gas-phase reaction Ir(EtCp)(chd) → Ir(EtCp) + chd, chd: 1,3-cyclohexadiene; optB88-vdW//PBE0-D3(BJ) (remark: not checked against measurements); ΔH_rxn at 298 K: 432.3 kJ/mol
gas-phase reaction Ge(OiPr)4 → Ge(OH)(OiPr)3 + propene; ωB97M-V//PBE0-D3(BJ) (remark: not checked against measurements); heat of reaction at 298 K (ΔH, negative if exothermic): 65.1 kJ/mol; ΔG (298 K, 1 bar): 5 kJ/mol; ΔG (500 K, 1 bar): -38 kJ/mol; ΔG (700 K, 1 bar): -81 kJ/mol
the gas-phase abstraction Ni(EtCp)2 + H → Ni(cyclo[C(CHCH3)CHCHCHCH])(EtCp) + H2; PW6B95-D3(BJ)//ωB97X-D3(BJ) (remark: the same calculation in ωB97M-V missed its lab check on transition metals' reaction enthalpies); heat of reaction ΔH at 298 K: -87.4 kJ/mol
gas-phase reaction Al(CH3CH(CH2)CH3)2(dmap) → Al(CH3NCH2CH(CH3)O)(CH3CH(CH2)CH3)2 + CH3, dmap: 1-dimethylamino-2-propoxide; ωB97M-V//PBE0-D3(BJ) (remark: not checked against measurements); ΔH_rxn at 298 K: 327.7 kJ/mol
gas-phase reaction TiI4 + H2 → TiHI3 + HI; CCSD(T)//PBE0-D3(BJ) (remark: not checked against measurements); heat of reaction at 298 K (ΔH, negative if exothermic): 168.5 kJ/mol
the gas-phase reaction RhCl(CO)2 → RhCl(CO) + CO; r2SCAN-D4//PBE0-D3(BJ) (remark: not checked against measurements; spin-orbit coupling is treated only roughly); ΔH_rxn at 298 K: 223.0 kJ/mol
gas-phase reaction AlH3 + NH3 → AlH2(NH2) + H2; CCSD(T)//PBE0-D3(BJ) (remark: not checked against measurements); heat of reaction at 298 K (ΔH, negative if exothermic): -91.6 kJ/mol
exchange reaction TiCl4(g) + Al(N(CH3)2)3(g) → Ti(N(CH3)2)Cl3(g) + Al(N(CH3)2)2Cl(g); PBE0-D3(BJ)//ωB97X-D3(BJ) (remark: not checked against measurements); heat of reaction ΔH at 298 K: -56.3 kJ/mol
gas-phase reaction CuCl → Cu + Cl; ωB97M-V//PBE0-D3(BJ); ΔH_rxn at 298 K: 374.9 kJ/mol
gas-phase ligand exchange Ru(C2H5)Cp(CO)2 + SiH3N(CH3)2 → Ru(N(CH3)2)Cp(CO)2 + SiH3CH2CH3; ωB97M-V//ωB97X-D3(BJ) (remark: not checked against measurements); heat of reaction ΔH at 298 K: 71.1 kJ/mol; reaction free energy ΔG at 100 °C and 1 bar: 74.7 kJ/mol; reaction free energy ΔG at 200 °C and 1 bar: 75.6 kJ/mol; reaction free energy ΔG at 300 °C and 1 bar: 76.5 kJ/mol; reaction free energy ΔG at 400 °C and 1 bar: 77.3 kJ/mol
gas-phase reaction ZrCp(OiPr)3 → ZrCpH(OiPr)2 + Me2CO; PBE0-D3(BJ) (remark: not checked against measurements); heat of reaction at 298 K (ΔH, negative if exothermic): 206.2 kJ/mol; reaction entropy change at 298 K, 1 bar: 169 J/(mol K)
gas-phase ligand-exchange reaction Pt(CH3)2(CO)2 + Si2H6 → PtH(CH3)(CO)2 + CH3SiH2SiH3; PBE0-D3(BJ)//ωB97X-D3(BJ) (remark: not checked against measurements); heat of reaction ΔH at 298 K: -41.9 kJ/mol